DFT results

r²SCAN run on ordered CrIn₂Se₃.₅S₀.₅ [Cm] finished: D(E) averaged from about 0.4 eV below to about 0.4 eV above E_F = 0.290 states/eV per atom, DOS spin polarization near E_F = 45.49 %, maximum atom-resolved spin moment = 3.479 Bohr magnetons, E_mix (ref. CrIn₂Se₄ and CrIn₂S₄, both Imma) = 4.848 meV/atom
DFT-LDA run on S₃Se₄Zn₇ [R3m], P at the Se position (P_Se) (site 2 of 4), 1 out of 12 (remark: doubtful: the moment doesn't fit the electron count, so bands are partly filled on this k-mesh) finished: net spin magnetisation per cell = 0.546 Bohr magnetons, maximum atom-resolved spin moment = 0.063 Bohr magnetons
GGA-PBEsol run on PdFeTe2 [P-3m1], (11-20) surface, 8.0 Å film finished: specific surface energy = 0.68 J/m²
WC run on Ni5Ge [Cmmm] finished: D(E) averaged from about 0.2 eV below to about 0.2 eV above E_F = 1.290 states/eV per atom, DOS spin polarization near E_F = -20.17 %, maximum atom-resolved spin moment = 0.137 Bohr magnetons
GGA-PBEsol run on CuIr₈ [I4/mmm], (110) facet, 11.4 Å thick film finished: D(E) averaged from about 0.2 eV below to about 0.2 eV above E_F = 1.292 states/eV per atom
r2SCAN+rVV10 run on CoMnRuV [F4̄3m], (110) facet, 6.2 Å thick film (remark: doubtful) finished: workfunction = 4.84 eV
r²SCAN run on chalcopyrite ZnSnAs2 [I-42d], Au substituting for Sn, 25% Au finished: length of lattice vector a = 5.812 Å, c-axis length = 11.69 Å, mean dopant–neighbour distance over the 4 closest atoms = 2.523 Å, change in cell volume per atom = -2.451 %
r2SCAN+rVV10 run on ordered Nb₂In₀.₅Ga₀.₅B [P6̄m2] finished: D(E) averaged from about 0.4 eV below to about 0.4 eV above E_F = 0.307 states/eV per atom
r²SCAN run on S₃SeV₅ [Cm] finished: average distance d_avg from Se to the 6 nearest atoms = 2.508 Å, average distance d_avg from S to the 6 nearest atoms = 2.400 Å
v2-sregTM run on GeSbTe₃, P at the Sb position (P_Sb) in a sheet, 1 out of 8 finished: workfunction = 4.95 eV
GGA-PBEsol run on Al₂Ti [P6₃/mmc], (101̄0) facet, 4.4 Å thick film finished: specific surface energy = 1.64 J/m²
HSE run on Pd2Ge [P31m], In substituting for Pd (11-fold site), 1 in 18 finished: D(E) averaged from about 0.4 eV below to about 0.4 eV above E_F = 0.168 states/eV per atom